Simulation summary

Ga5N2PAs2 (Cm) / GGA-PBE / cell parameter a: 19.14 Å / unit-cell edge length b: 3.691 Å / cell parameter along the c axis: 5.198 Å / β angle of the conventional unit cell: 105.7 °
TiNb2N3 (P21/m), Hf substituting for Ti, 1 in 4 / GGA-PBEsol / D(E) averaged from about 0.4 eV below to about 0.4 eV above E$_F$: 0.364 states/eV per atom
Mg$_4$Zn$_4$Te$_7$Se (Pm, no. 6) / HSE06@PBE / computed bandgap energy: 1.9 eV
MgZnO$_2$(11-20) slab (P3m1, no. 156), thickness t = 4.9 Å / GGA-PBEsol / E$_{vac}$ − E$_{CBM}$: 3.5 eV
wurtzite MgTe(11-20) slab, thickness t = 6.9 Å / r2SCAN+D4 / VBM depth below vacuum: 6.0 eV
MoGeSi (I4mm, no. 107), substitutional lead impurity at the germanium site ($\mathrm{Pb_{Ge}}$), on 1 of 9 sublattice sites / GGA-PBE / substitution energy: 2.4 eV
SnPtS4 (C2/m) / vdW-DF / CBM effective mass: 0.51 mₑ
Na2Te (Fm-3m), (110) surface, 15.5 Å film / HSE06@PBE / computed bandgap energy: 2.7 eV
MnFe$_3$(010) slab (Cmmm, no. 65), thickness t = 4.0 Å / GGA-PBE (remark: doubtful) / net magnetic moment μ: 1.6 μ_B/atom
CdCuF4 (I4/mcm) / HSE / largest single-site spin moment (m$_{max}$): 0.819 Bohr magnetons
MgZn$_4$S$_4$Se (R3m, no. 160) / PET-MAD-S 1.6 (machine-learned potential) / average volume per atom: 21 Å³/atom
Pb$_4$SnSe$_5$ (I4/mmm, no. 139) / GGA-PBEsol / cell parameter a: 4.293 Å / cell parameter along the c axis: 30.36 Å
matlockite-type BaFI(100) slab (P4/nmm, no. 129), thickness t = 4.6 Å / HSE06@PBE / VBM depth below vacuum: 7.1 eV
Ta$_3$TiZn$_2$Si$_2$ (Fmm2, no. 42) / MACE-MPA-0 (machine-learned potential) (remark: doubtful: the cell and its end members may not have kept one structure) / energy of mixing ΔE$_{mix}$ (reference states: Ti$_2$ZnSi and Ta$_2$ZnSi, both in space group Pmmm): -11.12 meV per atom
La4Y2O9 (C2/m), (100) surface, 13.5 Å film / GGA-PBE / specific surface energy: 1.3 J/m2
wurtzite MgO (P63mc), neutral Mg vacancy, 36-atom cell / r²SCAN / net spin magnetic moment per cell: 2 Bohr magnetons / largest single-site spin moment (m$_{max}$): 0.356 Bohr magnetons